Calculated properties

| Compound | Space group | Case | Theory | Result | expt. |
|---|---|---|---|---|---|
| trigonal NaBaLaCl₆ | #143 | on the lattice of NaBaLaBr6 | HSE06 | wavenumber of the lowest-lying optical phonon at the Brillouin zone centre (negative if imaginary) -40.75 cm⁻¹ | - |
| monoclinic gallium oxide | - | +2% biaxial strain in the (001) plane, other dimensions held | r2SCAN | wavenumber of the lowest-lying optical phonon at the Brillouin zone centre (negative if imaginary) 109.9 cm⁻¹; mean clamped-ion dielectric constant 3.843; isotropically averaged refractive index n(λ → ∞) 1.960 | unstrained Ga2O3 (C2/m): electronic permittivity = 3.7 (square of refractive index); unstrained Ga2O3 (β, C2/m): refractive index = 1.95 (at 800 nm, approximate, anisotropy very small) |